Formula & Space group & System & Method & Remark & E$_{surf}$ [J/m2] \\
\hline
InSn$_2$Se$_4$ (110) & I$\bar{4}$2d & slab thickness = 3.5 Å & r2SCAN & - & 0.42 \\
Sc$_2$CrH$_6$ (111) & Fm$\bar{3}$m & slab thickness = 3.7 Å & HISS & doubtful: it includes the strain energy of another functional's geometry & 1.05 \\
KMg$_2$Cd$_2$As$_3$ (11$\bar{2}$0) & R$\bar{3}$m & slab thickness = 6.6 Å & PET-MAD-S 1.6 (machine-learned potential) & - & 0.60 \\
SnZnGe$_2$O$_6$ (010) & C2/c & slab thickness = 10.2 Å & PBEsol & - & 0.53 \\
La5PtZn4 & P4/mmm & (110) surface, 10.5 Å film & HSE06 & doubtful: it includes the strain energy of another functional's geometry & 0.80 \\
Al$_3$B$_2$P$_4$As (010) & Cm & slab thickness = 5.3 Å & PBEsol & - & 1.05 \\
ScPt$_3$Al$_2$ (10$\bar{1}$0) & P6$_3$/mmc & slab thickness = 7.4 Å & GAM & doubtful: it includes the strain energy of another functional's geometry & 1.98 \\
ScCoPdAl (110) & F$\bar{4}$3m & slab thickness = 4.3 Å & r2SCAN & doubtful: it includes the strain energy of another functional's geometry & 1.58 \\
AgZnGaS$_3$ (010) & Cm & slab thickness = 7.6 Å & LDA & doubtful: it includes the strain energy of another functional's geometry & 0.52 \\
NiCu$_2$Sn$_4$ (001) & C2/m & slab thickness = 15.4 Å & HSE12 & doubtful: it includes the strain energy of another functional's geometry & 0.74 \\
YBiO$_3$ (0001) & R$\bar{3}$ & slab thickness = 4.9 Å & r2SCAN & - & 1.48 \\
Y2Pt6Al & C2/m & (001) surface, 18.0 Å film & r2SCAN & - & 0.93 \\
sodium peroxide (11$\bar{2}$0) & P6$_3$/mmc & slab thickness = 5.5 Å & r2SCAN & - & 0.85 \\
Y$_3$MnAl$_3$Ge$_2$ (10$\bar{1}$0) & P$\bar{6}$2m & slab thickness = 17.9 Å & HISS & not the ground state; doubtful: it includes the strain energy of another functional's geometry & 1.28 \\
Ba$_2$Pt$_6$AlP (11$\bar{2}$0) & R$\bar{3}$m & slab thickness = 13.1 Å & SOGGA & doubtful: it includes the strain energy of another functional's geometry & 1.20 \\
Ir$_3$Pt (11$\bar{2}$0) & R$\bar{3}$m & slab thickness = 6.8 Å & LDA & doubtful: it includes the strain energy of another functional's geometry & 3.66 \\
MnIr2Ni6 & P-1 & (001) surface, 21.6 Å film & vdW-DF-C09 & not the ground state; doubtful: it includes the strain energy of another functional's geometry & 3.17 \\
alpha-cristobalite germanium dioxide (100) & P4$_1$2$_1$2 & slab thickness = 5.0 Å & PBEsol & - & 0.48 \\
B19 TiAu & Pmma & (100) surface, 4.6 Å film & PBEsol+SOC & doubtful: it includes the strain energy of another functional's geometry & 1.72 \\
Sb$_5$Se$_8$ (001) & F$\bar{4}$3m & slab thickness = 17.5 Å & MACE-MPA-0 (machine-learned potential) & - & 0.08 \\
SrCuMnSe3 & P21/m & (010) surface, 7.8 Å film & BEEF-vdW & doubtful: it includes the strain energy of another functional's geometry & 0.40 \\
cesium nonachlorodibismuthate (10$\bar{1}$1) & P321 & slab thickness = 10.8 Å & N12-SX & doubtful: it includes the strain energy of another functional's geometry & 0.09 \\
RbKS (100) & Pnma & slab thickness = 12.2 Å & N12-SX & doubtful: it includes the strain energy of another functional's geometry & 0.25 \\
TaNbWMo (110) & P4mm & slab thickness = 6.8 Å & vdW-DF-C09 & doubtful: it includes the strain energy of another functional's geometry & 3.39 \\